Formula & System & Method & Result \\
\hline
aqueous [Si(C2H2O3)(OH)2(H2O)] & trigonal bipyramidal, singlet, ligand bound by 1 alcohol O and 1 carboxyl O; ligand, in any protonation state: glycolate & B3LYP-D4/C-PCM with 12 explicit outer waters & mean bond length from Si to the ligand's alcohol O 1.676 Å; mean bond length from Si to the ligand's carboxyl O 1.827 Å; mean bond length from Si to hydroxide 1.663 Å; mean bond length from Si to water 1.819 Å; number of hydrogen bonds donated to the outer waters 4; number of hydrogen bonds accepted from the outer waters 5 \\
[Si(C$_4$H$_4$O$_5$)(OH)$_3$]⁻ anion in water & trigonal bipyramidal, singlet, ligand bound by 1 alcohol O and 1 carboxyl O, protonated at carboxyl O; ligand, in any protonation state: L-malate & B3LYP-D4/C-PCM with 12 explicit outer waters & mean bond length from Si to the ligand's alcohol O 1.696 Å; mean bond length from Si to the ligand's carboxyl O 1.875 Å; mean bond length from Si to hydroxide 1.695 Å; number of hydrogen bonds donated to the outer waters 3; number of hydrogen bonds accepted from the outer waters 8 \\
[SiO(C$_2$H$_2$O$_3$)(OH)$_2$]²⁻(aq) & tetrahedral, singlet, ligand bound by 1 alcohol O; ligand, in any protonation state: glycolate & B3LYP-D4/C-PCM with 12 explicit outer waters & mean bond length from Si to the ligand's alcohol O 1.664 Å; mean bond length from Si to oxo 1.588 Å; mean bond length from Si to hydroxide 1.655 Å; number of hydrogen bonds donated to the outer waters 1; number of hydrogen bonds accepted from the outer waters 8 \\